Within DLPNO-CCSD(T)/CBS//B3LYP-D4 plus ωB97M-V/SMD solvation, the aqueous reaction of water with the InAs model cluster In(OH)2(H2O)-AsH2 that breaks the In–As bond (1 extra explicit H2O, pure water, hydrolysis) (remark: this method missed its lab check; the change with temperature is unreliable; the metal has fewer neighbors than in many solids, so may react far more easily than its film; the metal may hold too few waters; ωB97M-V's barriers on metals are below measured ones) is found to have a log10 of the Eyring rate per bond in s⁻¹ (80 °C, in pure water) of -5.2 and a log10 of the Eyring rate per bond in s⁻¹ (160 °C, in pure water) of -3.3.
Within LC-ωPBE-D3(BJ)/SMD//B3LYP-D4, the aqueous cleavage of the Si-O bond of Si(C2H5)(CH3)2-OSiH3 (a cluster model of a silylated oxide or low-k film) by water (3 further explicit waters, in pure water, direct path with no adduct) (remark: this method missed its lab check; the change with temperature is unreliable) is found to have a log10 of the Eyring rate per bond in s⁻¹ (80 °C, in pure water) of -8.6 and a log10 of the Eyring rate per bond in s⁻¹ (160 °C, in pure water) of -6.0.
Within r2SCAN-D4/SMD//B3LYP-D4, ZrF3-OSi(OH)3 (cluster model of zirconium silicate) undergoing acid hydrolysis of its Zr-O bond by H3O⁺ in water (1 M etchant, +3 explicit H2O, hydrolytic cleavage) (remark: this method missed its lab check; the change with temperature is unreliable; B3LYP-D4 and ωB97M-V disagree, so the saddle may be misplaced; the metal has fewer neighbors than in many solids, so may react far more easily than its film; the metal may hold too few waters; ωB97M-V's barriers on metals are below measured ones; forms with a further bridge, which can be much lower, were left out) is found to have a log10 of the Eyring rate per bond in s⁻¹ (80 °C, 1 mol/L of etchant) of 10.8 and a log10 of the Eyring rate per bond in s⁻¹ (160 °C, 1 mol/L of etchant) of 11.2.
Within LC-ωPBE-D3(BJ)/SMD//B3LYP-D4, the aqueous cleavage of the Ge-Si bond of GeH2(OH)-SiH3 (a cluster model of SiGe) by HF2⁻ with NH4⁺ (3 further explicit waters, etchant at 1 mol/L, its parts already together, direct path with no adduct) (remark: this method missed its lab check; the change with temperature is unreliable; ωB97M-V's barriers for Ge and SiGe are far above those from measured etch rates) is found to have a log10 of the Eyring rate per bond in s⁻¹ (80 °C, 1 mol/L of preassociated etchant) of -12.6.
Within LC-ωPBE-D3(BJ)/SMD//B3LYP-D4, Si–Br bond scission by OH⁻(aq) in the Si(SiH3)3–Br cluster representing a halogen-etched Si surface (explicit solvation by 2 extra waters, 1 molar etchant, direct channel, not via an adduct) (remark: this method missed its lab check; the change with temperature is unreliable; rough, as its top isn't a saddle) is found to have a log10 of the Eyring rate per bond in s⁻¹ (80 °C, 1 mol/L of etchant) of 5.9.
HF2⁻-mediated Mo–O bond scission in the MoO3 model cluster MoO2(OH)-OMoO2OH in water (extra explicit waters: 6, etchant: 1 M, path: new group binds to the metal first) was studied in ωB97M-V/C-PCM//B3LYP-D4 (remark: this method missed its lab check; the change with temperature is unreliable; the metal has fewer neighbors than in many solids, so may react far more easily than its film; the metal may hold too few waters; ωB97M-V's barriers on metals are below measured ones; forms with a further bridge, which can be much lower, were left out), where its log10 of the Eyring rate per bond in s⁻¹ (80 °C, 1 mol/L of etchant) equals 7.7.
Within ωB97M-V/C-PCM//B3LYP-D4, the aqueous cleavage of the Sn-O bond of Sn(OH)3-OZn(OH)(H2O)2 (a cluster model of an oxide of In, Ga, Zn or Sn, such as IGZO or ITO) by H2O2 (keeping its O-O bond) (3 further explicit waters, etchant at 1 mol/L, a path on which the metal first binds the new group) (remark: this method missed its lab check; the change with temperature is unreliable; the metal has fewer neighbors than in many solids, so may react far more easily than its film; the metal may hold too few waters; ωB97M-V's barriers on metals are below measured ones; forms with a further bridge, which can be much lower, were left out) is found to have a log10 of the Eyring rate per bond in s⁻¹ (80 °C, 1 mol/L of etchant) of 5.6.
Within PBE0-D3(BJ)/SMD//B3LYP-D4, the aqueous cleavage of the B-O bond of B(OH)2-OSi(OH)3 (a cluster model of borosilicate glass) by OH⁻ (4 further explicit waters, etchant at 1 mol/L, associative path) (remark: this method missed its lab check; the change with temperature is unreliable) is found to have a log10 of the Eyring rate per bond in s⁻¹ (80 °C, 1 mol/L of etchant) of 6.5.
Within PBE0-D3(BJ)/SMD//B3LYP-D4, Si–O scission in Si(OH)3-OH by H3PO4(aq) (1 extra explicit H2O, 1 M etchant, associative mechanism) (remark: this method missed its lab check; the change with temperature is unreliable) is found to have a log10 of the Eyring rate per bond in s⁻¹ (80 °C, 1 mol/L of etchant) of 3.6 and a log10 of the Eyring rate per bond in s⁻¹ (160 °C, 1 mol/L of etchant) of 3.4.
the aqueous cleavage of the Si-Br bond of Si(SiH3)3-Br (a cluster model of silicon after a halogen's etch) by acid hydrolysis with H3O⁺ (no further explicit waters, etchant at 1 mol/L, direct path with no adduct) was studied in ωB97M-V/C-PCM//B3LYP-D4 (remark: this method missed its lab check; the change with temperature is unreliable; with so few waters the barrier may be far off), where its log10 of the Eyring rate per bond in s⁻¹ (80 °C, 1 mol/L of etchant) equals -16.0 and its log10 of the Eyring rate per bond in s⁻¹ (160 °C, 1 mol/L of etchant) equals -11.9.
Within PBE0-D3(BJ)/SMD//B3LYP-D4, acid hydrolysis of the Si–N bond in the silicon nitride cluster model SiF3-N(SiH3)2 by H3O⁺ in aqueous solution (associative attack at 1 molar etchant, with 6 more water molecules included explicitly) (remark: this method missed its lab check; the change with temperature is unreliable; probably too high, as the hydronium must stay beside the bond; ωB97M-V's Si-N barriers are far below those from measured etch rates) is found to have a log10 of the Eyring rate per bond in s⁻¹ (80 °C, 1 mol/L of etchant) of 5.0 and a log10 of the Eyring rate per bond in s⁻¹ (160 °C, 1 mol/L of etchant) of 4.7.
NH2O⁻-mediated Si–Ge bond scission in the SiGe model cluster SiH2(GeH3)-GeH3 in water (associative attack at 1 molar etchant, with 3 more water molecules included explicitly) was studied in r2SCAN-D4/SMD//B3LYP-D4 (remark: this method missed its lab check; the change with temperature is unreliable; ωB97M-V's barriers for Ge and SiGe are far above those from measured etch rates), where its log10 of the Eyring rate per bond in s⁻¹ (80 °C, 1 mol/L of etchant) equals 6.3.
Within r2SCAN-D4/SMD//B3LYP-D4, the Si–H bond-breaking reaction of SiH(SiH3)(OH)–H, a cluster model for Si, with F⁻(aq) (associative attack at 1 molar etchant, with 3 more water molecules included explicitly) (remark: this method missed its lab check; the change with temperature is unreliable) is found to have a log10 of the Eyring rate per bond in s⁻¹ (80 °C, 1 mol/L of etchant) of 2.1.
Within PBE0-D3(BJ)/SMD//B3LYP-D4, NH2O⁻-mediated Ge–Si bond scission in the SiGe model cluster GeH(OH)2-SiH3 in water (associative attack at 1 molar etchant, with 3 more water molecules included explicitly) (remark: this method missed its lab check; the change with temperature is unreliable; ωB97M-V's barriers for Ge and SiGe are far above those from measured etch rates) is found to have a log10 of the Eyring rate per bond in s⁻¹ (80 °C, 1 mol/L of etchant) of -1.6.
anionic HF2⁻ cleavage of the Si–O bond in Si(CH3)2–O of the cyclic organosilicate low-k model Si(CH3)2O(SiH2O)3, aqueous (associative attack at 1 molar etchant, with 3 more water molecules included explicitly) was studied in LC-ωPBE-D3(BJ)/SMD//B3LYP-D4 (remark: this method missed its lab check; the change with temperature is unreliable), where its log10 of the Eyring rate per bond in s⁻¹ (80 °C, 1 mol/L of etchant) equals -0.5.
Within r2SCAN-D4/SMD//B3LYP-D4, the aqueous cleavage of the Si-O bond of SiF3-OTi(OH)3 (a cluster model of a silicate of Ti) by HF with H3O⁺ (3 further explicit waters, etchant at 1 mol/L, its parts already together, associative path) (remark: this method missed its lab check; the change with temperature is unreliable; the metal has fewer neighbors than in many solids, so may react far more easily than its film; the metal may hold too few waters; forms with a further bridge, which can be much lower, were left out) is found to have a log10 of the Eyring rate per bond in s⁻¹ (80 °C, 1 mol/L of preassociated etchant) of 6.4.
the aqueous cleavage of the W-O bond of WO2(OH)-OWO2OH (a cluster model of WO3) by acetic acid (3 further explicit waters, etchant at 1 mol/L, a path on which the metal first binds the new group) was studied in r2SCAN-D4/SMD//B3LYP-D4 (remark: this method missed its lab check; the change with temperature is unreliable; the metal has fewer neighbors than in many solids, so may react far more easily than its film; the metal may hold too few waters; ωB97M-V's barriers on metals are below measured ones; forms with a further bridge, which can be much lower, were left out), where its log10 of the Eyring rate per bond in s⁻¹ (80 °C, 1 mol/L of etchant) equals 6.8.
Within r2SCAN-D4/SMD//B3LYP-D4, acid hydrolysis of the Si–H bond in SiF3-H by aqueous H3O⁺ (associative attack at 1 molar etchant, with 3 more water molecules included explicitly) (remark: this method missed its lab check; the change with temperature is unreliable; probably too high, as the hydronium must stay beside the bond) is found to have a log10 of the Eyring rate per bond in s⁻¹ (80 °C, 1 mol/L of etchant) of -1.8 and a log10 of the Eyring rate per bond in s⁻¹ (160 °C, 1 mol/L of etchant) of -1.0.
Within LC-ωPBE-D3(BJ)/SMD//B3LYP-D4, the In(OH)2(H2O)-OGa(OH)2(H2O) cluster (model of an In-, Ga-, Zn- or Sn-based oxide such as IGZO or ITO) undergoing In-O bond cleavage by HCl in aqueous solution (1 M pre-complexed etchant, +3 explicit H2O, new metal-ligand bond forms first) (remark: this method missed its lab check; the change with temperature is unreliable; the metal has fewer neighbors than in many solids, so may react far more easily than its film; the metal may hold too few waters; ωB97M-V's barriers on metals are below measured ones; forms with a further bridge, which can be much lower, were left out) is found to have a log10 of the Eyring rate per bond in s⁻¹ (80 °C, 1 mol/L of preassociated etchant) of 7.7.
aqueous-phase Ge–O bond scission in the cluster model Ge(GeH3)2(OH)–OGeH3 of native GeOx, etchant HCl (with 3 extra water molecules treated explicitly, 1 mol L⁻¹ preassembled etchant, via an associative pathway) was studied in ωB97M-V/C-PCM//B3LYP-D4 (remark: this method missed its lab check; the change with temperature is unreliable), where its log10 of the Eyring rate per bond in s⁻¹ (80 °C, 1 mol/L of preassociated etchant) equals 9.6.
Within ωB97M-V/C-PCM//B3LYP-D4, the aqueous cleavage of the Si-N bond of SiF3-N(SiH3)2 (a cluster model of silicon nitride) by water (no further explicit waters, etchant at 1 mol/L, associative path) (remark: this method missed its lab check; the change with temperature is unreliable; ωB97M-V's Si-N barriers are far below those from measured etch rates) is found to have a log10 of the Eyring rate per bond in s⁻¹ (80 °C, in pure water) of -5.0 and a log10 of the Eyring rate per bond in s⁻¹ (160 °C, in pure water) of -2.6.
the aqueous peroxyacetic-acid oxidation of the Si-C bond in the SiC-or-SiCO model cluster Si(OH)2F-CH2SiH3 (3 extra explicit H2O, [etchant] = 1 M, multistep oxidation pathway) was studied in PBE0-D3(BJ)/SMD//B3LYP-D4 (remark: this method missed its lab check; the change with temperature is unreliable), where its log10 of the Eyring rate per bond in s⁻¹ (80 °C, 1 mol/L of etchant) equals -8.1.
Within PBE0-D3(BJ)/SMD//B3LYP-D4, splitting of Si(CH3)(OH)2–CH3 (a cluster mimicking low-k organosilica) at the Si–C bond by OH⁻ under aqueous conditions (associative attack at 1 molar etchant, with 3 more water molecules included explicitly) (remark: this method missed its lab check; the change with temperature is unreliable; B3LYP-D4 and ωB97M-V disagree, so the saddle may be misplaced) is found to have a log10 of the Eyring rate per bond in s⁻¹ (80 °C, 1 mol/L of etchant) of -9.1.
SiF3–N(CH3)SiH3 + H2O (aqueous Si–N cleavage assisted by H3PO4, SiCN cluster model) (associative attack at 1 molar etchant, with 3 more water molecules included explicitly) was studied in ωB97M-V/C-PCM//B3LYP-D4 (remark: this method missed its lab check; the change with temperature is unreliable; ωB97M-V's Si-N barriers are far below those from measured etch rates), where its log10 of the Eyring rate per bond in s⁻¹ (80 °C, 1 mol/L of etchant) equals 4.3 and its log10 of the Eyring rate per bond in s⁻¹ (160 °C, 1 mol/L of etchant) equals 3.9.
Within r2SCAN-D4/SMD//B3LYP-D4, the aqueous cleavage of the Si-O bond of Si-OH at a corner of the cube Si8O12, whose other corners bear H (a cluster model of SiO2) by F⁻ (associative attack at 1 molar etchant, with 3 more water molecules included explicitly) (remark: this method missed its lab check; the change with temperature is unreliable) is found to have a log10 of the Eyring rate per bond in s⁻¹ (80 °C, 1 mol/L of etchant) of -3.6.
Hf–O rupture in Hf(OH)3–OAl(OH)2(H2O) by H3O⁺-accompanied HF in aqueous medium (cluster model, doped or mixed HfO2) (1 M pre-complexed etchant, +3 explicit H2O, new metal-ligand bond forms first) was studied in PBE0-D3(BJ)/SMD//B3LYP-D4 (remark: this method missed its lab check; the metal has fewer neighbors than in many solids, so may react far more easily than its film; the metal may hold too few waters; ωB97M-V's barriers on metals are below measured ones; forms with a further bridge, which can be much lower, were left out), where its log10 of the Eyring rate per bond in s⁻¹ (25 °C, 1 mol/L of preassociated etchant) equals 4.6.
Within r2SCAN-D4/SMD//B3LYP-D4, the cleavage of the Zn–O bond of the Zn(OH)(H2O)2–OZn(OH)(H2O)2 cluster by H2SO4 in aqueous solution (model of In, Ga, Zn or Sn oxide, e.g. IGZO or ITO) (1 M pre-complexed etchant, +3 explicit H2O, new metal-ligand bond forms first) (remark: this method missed its lab check; the change with temperature is unreliable; the metal has fewer neighbors than in many solids, so may react far more easily than its film; the metal may hold too few waters; ωB97M-V's barriers on metals are below measured ones; forms with a further bridge, which can be much lower, were left out) is found to have a log10 of the Eyring rate per bond in s⁻¹ (80 °C, 1 mol/L of preassociated etchant) of 8.7 and a log10 of the Eyring rate per bond in s⁻¹ (160 °C, 1 mol/L of preassociated etchant) of 9.1.
Within ωB97M-V/C-PCM//B3LYP-D4, the breaking of the silicon-hydrogen bond in SiH(GeH3)(OH)-H (a molecular model of SiGe) by the F⁻ ion in water (associative attack at 1 molar etchant, with 3 more water molecules included explicitly) (remark: this method missed its lab check; the change with temperature is unreliable; rough, as its top isn't a saddle) is found to have a log10 of the Eyring rate per bond in s⁻¹ (80 °C, 1 mol/L of etchant) of 0.2.
Within LC-ωPBE-D3(BJ)/SMD//B3LYP-D4, the aqueous oxidation of the Si-P bond of SiH2(OH)-PH2 (a cluster model of phosphorus-doped silicon) by ClO⁻ (3 extra explicit H2O, [etchant] = 1 M, multistep oxidation pathway) (remark: this method missed its lab check; the change with temperature is unreliable; only the oxidant's O transfer was searched, and its Cl transfer may be much faster) is found to have a log10 of the Eyring rate per bond in s⁻¹ (80 °C, 1 mol/L of etchant) of 1.6.
the Si–O bond-breaking reaction between the F⁻ ion and Si(OH)3-OH under aqueous conditions (associative attack at 1 molar etchant, with 2 more water molecules included explicitly) was studied in DLPNO-CCSD(T)/CBS//B3LYP-D4 plus ωB97M-V/SMD solvation (remark: this method missed its lab check; the change with temperature is unreliable), where its log10 of the Eyring rate per bond in s⁻¹ (80 °C, 1 mol/L of etchant) equals 2.0.
Within ωB97M-V/C-PCM//B3LYP-D4, In–N oxidation by H2O2(aq) in InN modeled as the InCl2(H2O)-NH2 cluster (3 extra explicit H2O, [etchant] = 1 M, multistep oxidation pathway) (remark: this method missed its lab check; probably too high, as this functional overestimates saddles with a long O-O bond; the metal has fewer neighbors than in many solids, so may react far more easily than its film; the metal may hold too few waters; ωB97M-V's barriers on metals are below measured ones) is found to have a log10 of the Eyring rate per bond in s⁻¹ (25 °C, 1 mol/L of etchant) of -12.6.
Ge-Ge bond cleavage in Ge(OH)F2-GeH3 (a cluster model of germanium) by OH⁻ in aqueous solution (associative attack at 1 molar etchant, with 3 more water molecules included explicitly) was studied in r2SCAN-D4/SMD//B3LYP-D4 (remark: this method missed its lab check; the change with temperature is unreliable; ωB97M-V's barriers for Ge and SiGe are far above those from measured etch rates), where its log10 of the Eyring rate per bond in s⁻¹ (80 °C, 1 mol/L of etchant) equals -5.2.